Within DFT-r2SCAN, InNZr₂ MAX phase is found to have a spin polarisation of the current, negative for the minority spin of 0.0 %, a lowest plasma frequency of any direction of 3.36 eV, a highest plasma frequency of any direction of 3.78 eV, a resistivity times mean free path of 18.7 10⁻¹⁶ Ω m², a resistivity times mean free path, along the best axis of 18.2 10⁻¹⁶ Ω m² and a resistivity times mean free path, along the worst axis of 18.9 10⁻¹⁶ Ω m². Within DFT-r2SCAN, Na5SnTe (P63/mmc) is found to have a spin polarisation of the current, negative for the minority spin of 0.0 %, a lowest plasma frequency of any direction of 0.18 eV, a highest plasma frequency of any direction of 2.94 eV, a resistivity times mean free path of 40.6 10⁻¹⁶ Ω m², a resistivity times mean free path, along the best axis of 27.1 10⁻¹⁶ Ω m² and a root-mean-square Fermi velocity of 4.31 10⁵ m/s. Within DFT-r2SCAN, Hf₂Se₂Ta₃ (I4/mmm, No. 139) is found to have a spin polarisation of the current, negative for the minority spin of 0.0 %, a lowest plasma frequency of any direction of 1.90 eV, a highest plasma frequency of any direction of 4.54 eV, a resistivity times mean free path of 14.8 10⁻¹⁶ Ω m², a resistivity times mean free path, along the best axis of 11.1 10⁻¹⁶ Ω m² and a resistivity times mean free path, along the worst axis of 45.6 10⁻¹⁶ Ω m². Li3Ce3BeB2 (P-62m) was studied in DFT-r2SCAN, where its spin polarisation of the current, negative for the minority spin equals 0.0 %. Ge₂Ni₃Sr (P6₃/mmc, No. 194) was studied in r²SCAN+rVV10, where its spin polarisation of the current, negative for the minority spin equals 0.0 %, its root-mean-square Fermi velocity equals 5.87 10⁵ m/s, its lowest plasma frequency of any direction equals 1.18 eV, its resistivity times mean free path equals 13.1 10⁻¹⁶ Ω m², its resistivity times mean free path, along the best axis equals 9.0 10⁻¹⁶ Ω m² and its resistivity times mean free path, along the worst axis equals 128.4 10⁻¹⁶ Ω m². Ag₃Al₈Cu (P4/mmm, No. 123) was studied in r²SCAN+rVV10, where its spin polarisation of the current, negative for the minority spin equals 0.0 %, its root-mean-square Fermi velocity equals 10.34 10⁵ m/s, its lowest plasma frequency of any direction equals 5.00 eV, its resistivity times mean free path equals 10.0 10⁻¹⁶ Ω m², its resistivity times mean free path, along the best axis equals 8.1 10⁻¹⁶ Ω m² and its resistivity times mean free path, along the worst axis equals 18.5 10⁻¹⁶ Ω m². Within DFT-PBE, Nb₂Pd₂Zn (I4/mmm, No. 139) is found to have a spin polarisation of the current, negative for the minority spin of 0.0 %. Within r²SCAN+rVV10, NiTaTe₅ (Cmcm, No. 63) is found to have a spin polarisation of the current, negative for the minority spin of 0.0 %, a root-mean-square Fermi velocity of 6.13 10⁵ m/s, a lowest plasma frequency of any direction of 1.36 eV, a resistivity times mean free path of 36.5 10⁻¹⁶ Ω m², a resistivity times mean free path, along the best axis of 20.9 10⁻¹⁶ Ω m² and a resistivity times mean free path, along the worst axis of 119.1 10⁻¹⁶ Ω m². AlMo₃Si₅ (C2, No. 5) was studied in DFT-r2SCAN, where its spin polarisation of the current, negative for the minority spin equals 0.0 %, its lowest plasma frequency of any direction equals 1.70 eV, its highest plasma frequency of any direction equals 3.65 eV, its resistivity times mean free path equals 29.8 10⁻¹⁶ Ω m², its resistivity times mean free path, along the best axis equals 14.5 10⁻¹⁶ Ω m² and its resistivity times mean free path, along the worst axis equals 66.1 10⁻¹⁶ Ω m². Within DFT-r2SCAN, CaNi2Si (Pnma) is found to have a spin polarisation of the current, negative for the minority spin of 0.0 %, a lowest plasma frequency of any direction of 2.38 eV, a highest plasma frequency of any direction of 3.71 eV, a resistivity times mean free path of 18.9 10⁻¹⁶ Ω m², a resistivity times mean free path, along the best axis of 12.5 10⁻¹⁶ Ω m² and a resistivity times mean free path, along the worst axis of 27.4 10⁻¹⁶ Ω m². Within DFT-PBE, AuSiY (P6₃/mmc, No. 194) is found to have a spin polarisation of the current, negative for the minority spin of 0.0 %. NaYSi2 (Amm2) was studied in DFT-r2SCAN, where its spin polarisation of the current, negative for the minority spin equals 0.0 %. Within DFT-r2SCAN, NbS₆Ta₂ (P-31m, No. 162) is found to have a spin polarisation of the current, negative for the minority spin of 0.0 %, a lowest plasma frequency of any direction of 2.05 eV, a highest plasma frequency of any direction of 5.24 eV, a resistivity times mean free path of 13.8 10⁻¹⁶ Ω m², a resistivity times mean free path, along the best axis of 10.1 10⁻¹⁶ Ω m² and a resistivity times mean free path, along the worst axis of 49.9 10⁻¹⁶ Ω m². PRbRh (P4/nmm, No. 129) was studied in DFT-r2SCAN, where its spin polarisation of the current, negative for the minority spin equals 0.0 %, its lowest plasma frequency of any direction equals 0.92 eV, its highest plasma frequency of any direction equals 3.68 eV, its resistivity times mean free path equals 24.3 10⁻¹⁶ Ω m², its resistivity times mean free path, along the best axis equals 16.8 10⁻¹⁶ Ω m² and its resistivity times mean free path, along the worst axis equals 232.0 10⁻¹⁶ Ω m². KHfSe2 (P63/mmc) was studied in DFT-r2SCAN, where its spin polarisation of the current, negative for the minority spin equals 0.0 %, its lowest plasma frequency of any direction equals 1.23 eV, its highest plasma frequency of any direction equals 4.46 eV, its resistivity times mean free path equals 21.2 10⁻¹⁶ Ω m², its resistivity times mean free path, along the best axis equals 14.7 10⁻¹⁶ Ω m² and its resistivity times mean free path, along the worst axis equals 190.9 10⁻¹⁶ Ω m². Within r²SCAN+rVV10, NiP (Pbca, No. 61) is found to have a spin polarisation of the current, negative for the minority spin of 0.0 %, a root-mean-square Fermi velocity of 3.41 10⁵ m/s, a lowest plasma frequency of any direction of 2.38 eV, a resistivity times mean free path of 26.6 10⁻¹⁶ Ω m², a resistivity times mean free path, along the best axis of 23.0 10⁻¹⁶ Ω m² and a resistivity times mean free path, along the worst axis of 29.3 10⁻¹⁶ Ω m². Within r²SCAN+rVV10, LuMgPb (I4/mmm, No. 139) is found to have a spin polarisation of the current, negative for the minority spin of 0.0 %, a root-mean-square Fermi velocity of 5.80 10⁵ m/s, a lowest plasma frequency of any direction of 2.28 eV, a resistivity times mean free path of 30.3 10⁻¹⁶ Ω m², a resistivity times mean free path, along the best axis of 24.9 10⁻¹⁶ Ω m² and a resistivity times mean free path, along the worst axis of 53.1 10⁻¹⁶ Ω m². Ca6Tl5F2 (I4/mmm) was studied in r²SCAN+rVV10, where its spin polarisation of the current, negative for the minority spin equals 0.0 %, its root-mean-square Fermi velocity equals 7.68 10⁵ m/s, its lowest plasma frequency of any direction equals 0.30 eV, its resistivity times mean free path equals 17.2 10⁻¹⁶ Ω m², its resistivity times mean free path, along the best axis equals 11.5 10⁻¹⁶ Ω m² and its highest plasma frequency of any direction equals 6.23 eV. Within DFT-r2SCAN, CsZnGa6 (R-3m) is found to have a spin polarisation of the current, negative for the minority spin of 0.0 %, a lowest plasma frequency of any direction of 1.73 eV, a highest plasma frequency of any direction of 3.25 eV, a resistivity times mean free path of 31.3 10⁻¹⁶ Ω m², a resistivity times mean free path, along the best axis of 25.2 10⁻¹⁶ Ω m² and a resistivity times mean free path, along the worst axis of 60.8 10⁻¹⁶ Ω m². LuSe₄Th (P4mm, No. 99) was studied in DFT-r2SCAN, where its spin polarisation of the current, negative for the minority spin equals 0.0 %, its lowest plasma frequency of any direction equals 0.75 eV, its highest plasma frequency of any direction equals 5.04 eV, its resistivity times mean free path equals 21.8 10⁻¹⁶ Ω m², its resistivity times mean free path, along the best axis equals 14.9 10⁻¹⁶ Ω m² and its resistivity times mean free path, along the worst axis equals 276.2 10⁻¹⁶ Ω m². MnPRh₃ (P4/nmm, No. 129) was studied in DFT-r2SCAN, where its spin polarisation of the current, negative for the minority spin equals 0.0 %, its lowest plasma frequency of any direction equals 1.12 eV, its highest plasma frequency of any direction equals 4.34 eV, its resistivity times mean free path equals 15.3 10⁻¹⁶ Ω m², its resistivity times mean free path, along the best axis equals 10.7 10⁻¹⁶ Ω m² and its resistivity times mean free path, along the worst axis equals 101.3 10⁻¹⁶ Ω m². Ni₂Y₃ (C2/m, No. 12) was studied in DFT-r2SCAN, where its spin polarisation of the current, negative for the minority spin equals 0.0 %, its lowest plasma frequency of any direction equals 2.17 eV, its highest plasma frequency of any direction equals 3.20 eV, its resistivity times mean free path equals 20.3 10⁻¹⁶ Ω m², its resistivity times mean free path, along the best axis equals 15.5 10⁻¹⁶ Ω m² and its resistivity times mean free path, along the worst axis equals 31.8 10⁻¹⁶ Ω m². I₂Sr₅Tl₄ (I4/mmm, No. 139) was studied in r²SCAN+rVV10, where its spin polarisation of the current, negative for the minority spin equals 0.0 %, its root-mean-square Fermi velocity equals 8.59 10⁵ m/s, its lowest plasma frequency of any direction equals 0.26 eV, its resistivity times mean free path equals 27.2 10⁻¹⁶ Ω m², its resistivity times mean free path, along the best axis equals 18.2 10⁻¹⁶ Ω m² and its highest plasma frequency of any direction equals 4.90 eV. Within DFT-r2SCAN, BaLaNb2O6 (Fm-3m) is found to have a spin polarisation of the current, negative for the minority spin of 0.0 %, a lowest plasma frequency of any direction of 4.01 eV, a highest plasma frequency of any direction of 4.01 eV, a resistivity times mean free path of 17.6 10⁻¹⁶ Ω m², a resistivity times mean free path, along the best axis of 17.6 10⁻¹⁶ Ω m² and a resistivity times mean free path, along the worst axis of 17.6 10⁻¹⁶ Ω m². Within DFT-r2SCAN, In₄NiSr (Cmcm, No. 63) is found to have a spin polarisation of the current, negative for the minority spin of 0.0 %, a lowest plasma frequency of any direction of 3.94 eV, a highest plasma frequency of any direction of 5.89 eV, a resistivity times mean free path of 16.6 10⁻¹⁶ Ω m², a resistivity times mean free path, along the best axis of 12.1 10⁻¹⁶ Ω m² and a resistivity times mean free path, along the worst axis of 24.0 10⁻¹⁶ Ω m². Within r²SCAN+rVV10, Bi₂CuLa (I4/mmm, No. 139) is found to have a spin polarisation of the current, negative for the minority spin of 0.0 %, a root-mean-square Fermi velocity of 9.15 10⁵ m/s, a lowest plasma frequency of any direction of 2.18 eV, a resistivity times mean free path of 23.4 10⁻¹⁶ Ω m², a resistivity times mean free path, along the best axis of 18.0 10⁻¹⁶ Ω m² and a resistivity times mean free path, along the worst axis of 59.8 10⁻¹⁶ Ω m². Li₇Pb₅ (P4/mmm, No. 123) was studied in DFT-r2SCAN, where its spin polarisation of the current, negative for the minority spin equals 0.0 %, its lowest plasma frequency of any direction equals 3.53 eV, its highest plasma frequency of any direction equals 8.16 eV, its resistivity times mean free path equals 12.6 10⁻¹⁶ Ω m², its resistivity times mean free path, along the best axis equals 9.7 10⁻¹⁶ Ω m² and its resistivity times mean free path, along the worst axis equals 30.9 10⁻¹⁶ Ω m². Ge₄K₂Lu₃Zn₆ (P3m1, No. 156) was studied in DFT-r2SCAN, where its spin polarisation of the current, negative for the minority spin equals 0.0 %, its lowest plasma frequency of any direction equals 0.86 eV, its highest plasma frequency of any direction equals 2.48 eV, its resistivity times mean free path equals 51.0 10⁻¹⁶ Ω m², its resistivity times mean free path, along the best axis equals 37.1 10⁻¹⁶ Ω m² and its resistivity times mean free path, along the worst axis equals 206.1 10⁻¹⁶ Ω m². Ge₃Os₂Y₃ (Cmcm, No. 63) was studied in DFT-r2SCAN, where its spin polarisation of the current, negative for the minority spin equals 0.0 %, its lowest plasma frequency of any direction equals 1.64 eV, its highest plasma frequency of any direction equals 2.72 eV, its resistivity times mean free path equals 36.2 10⁻¹⁶ Ω m², its resistivity times mean free path, along the best axis equals 23.1 10⁻¹⁶ Ω m² and its resistivity times mean free path, along the worst axis equals 51.6 10⁻¹⁶ Ω m². Within DFT-r2SCAN, ordered Li₂Ge₀.₅Si₀.₅ (Amm2, No. 38) is found to have a spin polarisation of the current, negative for the minority spin of 0.0 % and a ratio of the highest to the middle plasma frequency of 2.1. PtPoTe (P-3m1) was studied in r²SCAN+rVV10, where its spin polarisation of the current, negative for the minority spin equals 0.0 %. As₅Nd₃Ti (P6₃/mcm, No. 193) was studied in r²SCAN+rVV10, where its spin polarisation of the current, negative for the minority spin equals 0.0 %, its root-mean-square Fermi velocity equals 5.94 10⁵ m/s, its lowest plasma frequency of any direction equals 1.87 eV, its resistivity times mean free path equals 32.2 10⁻¹⁶ Ω m², its resistivity times mean free path, along the best axis equals 16.5 10⁻¹⁶ Ω m² and its resistivity times mean free path, along the worst axis equals 61.6 10⁻¹⁶ Ω m².